crystal & symmetry & method & result \\
\hline
4H hexagonal silver & - & DFT-r2SCAN & formation energy 0.00 eV per atom \\
AgIn6Sc5 & Immm & DFT-r2SCAN & mean net atomic charge of Sc from Bader analysis 1.31 e; mean net atomic charge of Ag from Bader analysis -0.52 e; mean net atomic charge of In from Bader analysis -1.00 e \\
Zr2Cu2Al & Cmmm & DFT-r2SCAN & reflectivity for light of wavelength 450 nm 51 %; reflectivity for light of wavelength 550 nm 54 %; reflectivity for light of wavelength 633 nm 55 %; reflectivity for light of wavelength 650 nm 56 % \\
NbO8P2Pb & C2/m & DFT-HSE06 & largest magnitude of the magnetisation integrated over one Nb-centred atomic sphere 0.47 μ_B \\
At6Cs2Pa & Fm-3m & r2SCAN+rVV10 & mean net atomic charge of Cs from Bader analysis 0.84 e; mean net atomic charge of Pa from Bader analysis 1.96 e; mean net atomic charge of At from Bader analysis -0.61 e \\
Al3Sr & P63/mmc & DFT-r2SCAN & mean net atomic charge of Sr from Bader analysis 1.30 e; mean net atomic charge of Al from Bader analysis -0.43 e \\
FeNiO6Y2 & P21/c & r2SCAN+U & DOS at the Fermi level 0.12 per eV per atom \\
AlLa3Ni8 & R3m & DFT-r2SCAN & volume 15.3 Å³/atom \\